Simulation summary

compound  space group  system  functional  remark  result
beta-silicon nitride  -  H_i, charge state +1, free-carrier scattering neglected, defect concentration 1 × 10²⁰ cm⁻³, directionally averaged  HSE06 (partly with r²SCAN force constants) + T-matrix and Boltzmann transport  the same calculation in r2SCAN missed its lab check on dopants that give free carriers; the defect's scattering is probably a little low; this method makes the pure crystal's conductivity far too high  κph at room temperature for a 20 nm phonon-boundary scattering length 23.3 W/m-K; κph at room temperature for a 100 nm phonon-boundary scattering length 58.1 W/m-K; κph at room temperature for a 1000 nm phonon-boundary scattering length 121 W/m-K
wurtzite ZnO  P63mc  Be on Zn's site, neutral, 1e20 defects/cm³  PBEsol (partly with r²SCAN force constants) + T-matrix and Boltzmann transport  the same calculation in r2SCAN missed its lab check  κ_lat perpendicular to c at room temperature 36.5 W/m-K; lattice contribution to the thermal conductivity in the c direction at room temperature 39.9 W/m-K
m-hafnium oxide  -  Sc_Hf, defect charge -1, excluding free-carrier scattering, n_def = 1×10²⁰ cm⁻³, cell with a < b < c  HSE06 (partly with r²SCAN force constants) + T-matrix and Boltzmann transport  the same calculation in r2SCAN missed its lab check on dopants that give free carriers; the defect's scattering is probably a little low; the host's anharmonic force constants fit less well than usual  κph (∥ a, 300 K) 12.5 W/m-K; lattice thermal conductivity along the b axis at room temperature 13.4 W/m-K; lattice thermal conductivity κL along c* at room temperature 10.7 W/m-K
zinc-blende GaSb  F-43m  C on Ga's site, charge +1, no free-carrier scattering  HSE06 (partly with r²SCAN force constants) + T-matrix and Boltzmann transport  the same calculation in r2SCAN missed its lab check on dopants that give free carriers; the defect's scattering is probably a little low  300 K lattice thermal conductivity at a defect density of 1E17 cm-3 40.8 W/m-K; 300 K lattice thermal conductivity at a defect density of 1E18 cm-3 40.5 W/m-K; phonon thermal conductivity at room temperature and a defect density of 1 × 10¹⁹ cm⁻³ 38.5 W/m-K; kph (300 K, defect conc. 1e20 cm⁻³) 28.6 W/m-K; 300 K lattice thermal conductivity at a defect density of 1E21 cm-3 13.4 W/m-K
zinc-blende silicon carbide  -  Mg_C, +4 charge state, Mg relaxes to an interstitial-like position next to the vacated site, phonon scattering by free carriers not included  HSE06 (partly with r²SCAN force constants) + T-matrix and Boltzmann transport  the same calculation in r2SCAN missed its lab check on dopants that give free carriers; the defect's scattering is probably a little low; may not be converged in the phonon mesh; from a small supercell, whose images affect the defect strongly  300 K lattice thermal conductivity at a defect density of 1E17 cm-3 536 W/m-K; 300 K lattice thermal conductivity at a defect density of 1E18 cm-3 502 W/m-K; phonon thermal conductivity at room temperature and a defect density of 1 × 10¹⁹ cm⁻³ 377 W/m-K; kph (300 K, defect conc. 1e20 cm⁻³) 182 W/m-K
beta-gallium oxide  C2/m  Sn_Ga, octahedral Ga site, +1 charge state, free-carrier scattering neglected, defect concentration 1×10²⁰ cm⁻³, directionally averaged  HSE06 (partly with r²SCAN force constants) + T-matrix and Boltzmann transport  the same calculation in r2SCAN missed its lab check on dopants that give free carriers; the defect's scattering is probably a little low  lattice thermal conductivity at room temperature with defect scattering from force-constant changes only 15.8 W/m-K
bixbyite indium oxide  -  B_In, In site with C2 symmetry, neutral charge state, off-site B resembling an interstitial-vacancy pair, defect concentration 1×10²⁰ cm⁻³  HSE06 (partly with r²SCAN force constants) + T-matrix and Boltzmann transport  the same calculation in r2SCAN missed its lab check  κL (300 K, defect mass perturbation only) 12.2 W/m-K; lattice thermal conductivity at room temperature with defect scattering from force-constant changes only 8.32 W/m-K
zinc-blende InP  F-43m  B on P's site, charge -2, no free-carrier scattering  r²SCAN + T-matrix and Boltzmann transport  this method missed its lab check on dopants that give free carriers; the defect's scattering is probably a little low  300 K lattice thermal conductivity at a defect density of 1E17 cm-3 64.2 W/m-K; 300 K lattice thermal conductivity at a defect density of 1E18 cm-3 63.6 W/m-K; phonon thermal conductivity at room temperature and a defect density of 1 × 10¹⁹ cm⁻³ 58.6 W/m-K; kph (300 K, defect conc. 1e20 cm⁻³) 38.9 W/m-K; 300 K lattice thermal conductivity at a defect density of 1E21 cm-3 19.9 W/m-K
zinc-blende GeSi  F-43m  Ta_Si, ordered supercell, defect charge +1, Ta displaced from the lattice site, akin to a vacancy–interstitial complex, excluding scattering by free carriers  r²SCAN + T-matrix and Boltzmann transport  this method missed its lab check on dopants that give free carriers; rough, as it's largely extrapolated to long waves; the real, disordered material conducts heat much less well  300 K lattice thermal conductivity at a defect density of 1E21 cm-3 9.62 W/m-K
rhombohedral ZnInGaO4 (indium gallium zinc oxide)  R3m  Sb_Zn, ordered host, defect charge +3, defect density 1E20/cm³, carrier scattering of phonons omitted, direction-averaged  HSE06 (partly with r²SCAN force constants) + T-matrix and Boltzmann transport  the same calculation in r2SCAN missed its lab check on dopants that give free carriers; the real, disordered material conducts heat much less well  κL (300 K, defect mass perturbation only) 22.7 W/m-K
C  Fd-3m  B on C's site, neutral, 1 unpaired electron  r²SCAN + T-matrix and Boltzmann transport  this method missed its lab check; leaves out scattering by the defect's spin or reorientation; the change in the bonds probably reaches beyond the atoms calculated; rough, as its electronic state depends on the k-points; the force constants are rough; sensitive to a small gap between the defect's levels  300 K lattice thermal conductivity at a defect density of 1E17 cm-3 2340 W/m-K; 300 K lattice thermal conductivity at a defect density of 1E18 cm-3 2310 W/m-K; phonon thermal conductivity at room temperature and a defect density of 1 × 10¹⁹ cm⁻³ 2080 W/m-K; kph (300 K, defect conc. 1e20 cm⁻³) 1300 W/m-K; 300 K lattice thermal conductivity at a defect density of 1E21 cm-3 494 W/m-K
alpha-alumina  -  Au_Al, defects of charge +2, no scattering by free electrons or holes, mean over crystal directions  PBEsol (partly with r²SCAN force constants) + T-matrix and Boltzmann transport  the same calculation in r2SCAN missed its lab check on dopants that give free carriers; the defect's scattering is probably a little low; may not be converged in the phonon mesh  300 K lattice thermal conductivity at a defect density of 1E17 cm-3 36.4 W/m-K; 300 K lattice thermal conductivity at a defect density of 1E18 cm-3 36.1 W/m-K; phonon thermal conductivity at room temperature and a defect density of 1 × 10¹⁹ cm⁻³ 33.6 W/m-K; kph (300 K, defect conc. 1e20 cm⁻³) 23.3 W/m-K; 300 K lattice thermal conductivity at a defect density of 1E21 cm-3 9.68 W/m-K
Si (silicon)  -  Bi_Si, defects of charge +1, ignoring scattering from mobile carriers  HSE06 (partly with r²SCAN force constants) + T-matrix and Boltzmann transport  the same calculation in r2SCAN missed its lab check on dopants that give free carriers; rough, as it's largely extrapolated to long waves; from a small supercell, whose images affect the defect strongly  300 K lattice thermal conductivity at a defect density of 1E21 cm-3 16.9 W/m-K
GaN (gallium nitride)  -  Ni_i, isotropic average, +2 charge state, 2 unpaired spins, electron-phonon scattering not included  PBEsol (partly with r²SCAN force constants) + T-matrix and Boltzmann transport  the same calculation in r2SCAN missed its lab check on dopants that give free carriers; the defect's scattering is probably a little low; leaves out scattering by the defect's spin or reorientation  300 K lattice thermal conductivity at a defect density of 1E17 cm-3 224 W/m-K; 300 K lattice thermal conductivity at a defect density of 1E18 cm-3 220 W/m-K; phonon thermal conductivity at room temperature and a defect density of 1 × 10¹⁹ cm⁻³ 189 W/m-K; kph (300 K, defect conc. 1e20 cm⁻³) 105 W/m-K; 300 K lattice thermal conductivity at a defect density of 1E21 cm-3 42.4 W/m-K
MgO (magnesium oxide)  -  Ni_Mg, defect conc. 1E20/cm³, zero charge, 2 unpaired e⁻  HSE06 (partly with r²SCAN force constants) + T-matrix and Boltzmann transport  the same calculation in r2SCAN missed its lab check; leaves out scattering by the defect's spin or reorientation  κL (300 K, defect mass perturbation only) 47.5 W/m-K; lattice thermal conductivity at room temperature with defect scattering from force-constant changes only 54.2 W/m-K
cubic boron phosphide  -  As_B, defects of charge +2 at 1 × 10²⁰ cm⁻³, no scattering by free electrons or holes  HSE06 (partly with r²SCAN force constants) + T-matrix and Boltzmann transport  the same calculation in r2SCAN missed its lab check on dopants that give free carriers; from a small supercell, whose images affect the defect strongly  κL (300 K, defect mass perturbation only) 183 W/m-K; lattice thermal conductivity at room temperature with defect scattering from force-constant changes only 377 W/m-K
GaAs (gallium arsenide)  -  N_As, neutral charge state, defect density 1×10²⁰ cm⁻³  r²SCAN + T-matrix and Boltzmann transport  this method missed its lab check  κL (300 K, defect mass perturbation only) 36.3 W/m-K; lattice thermal conductivity at room temperature with defect scattering from force-constant changes only 33.2 W/m-K
AlN (aluminum nitride)  -  O_N, charge state +1, free-carrier scattering neglected, defect concentration 1 × 10²⁰ cm⁻³, directionally averaged  r²SCAN + T-matrix and Boltzmann transport  this method missed its lab check on dopants that give free carriers  κL (300 K, defect mass perturbation only) 344 W/m-K
Ge (germanium)  -  B_i, defects of charge +1 at 1 × 10²⁰ cm⁻³, no scattering by free electrons or holes  PBEsol (partly with r²SCAN force constants) + T-matrix and Boltzmann transport  the same calculation in r2SCAN missed its lab check on dopants that give free carriers; from a small supercell, whose images affect the defect strongly; the host's gap nearly or wholly closes in this functional; the force constants are rough  κph at room temperature for a 20 nm phonon-boundary scattering length 5.37 W/m-K; κph at room temperature for a 100 nm phonon-boundary scattering length 9.87 W/m-K; κph at room temperature for a 1000 nm phonon-boundary scattering length 18.2 W/m-K
AlSb  F-43m  Sn on Sb's site, charge -1, no free-carrier scattering  PBEsol (partly with r²SCAN force constants) + T-matrix and Boltzmann transport  the same calculation in r2SCAN missed its lab check on dopants that give free carriers; the defect's scattering is probably a little low; the change in the bonds probably reaches beyond the atoms calculated  300 K lattice thermal conductivity at a defect density of 1E17 cm-3 40.8 W/m-K; 300 K lattice thermal conductivity at a defect density of 1E18 cm-3 40.7 W/m-K; phonon thermal conductivity at room temperature and a defect density of 1 × 10¹⁹ cm⁻³ 40.2 W/m-K; kph (300 K, defect conc. 1e20 cm⁻³) 36.1 W/m-K; 300 K lattice thermal conductivity at a defect density of 1E21 cm-3 23.9 W/m-K
InAs (indium arsenide)  -  P_As, neutral charge state, defect density 1×10²⁰ cm⁻³  r²SCAN + T-matrix and Boltzmann transport  this method missed its lab check; the host's gap nearly or wholly closes in this functional  κL (300 K, defect mass perturbation only) 22.5 W/m-K; lattice thermal conductivity at room temperature with defect scattering from force-constant changes only 23.6 W/m-K
zinc-blende aluminum phosphide  F-43m  Ge_Al, defects of charge +1 at 1 × 10²⁰ cm⁻³, no scattering by free electrons or holes  HSE06 (partly with r²SCAN force constants) + T-matrix and Boltzmann transport  the same calculation in r2SCAN missed its lab check on dopants that give free carriers  κL (300 K, defect mass perturbation only) 62.2 W/m-K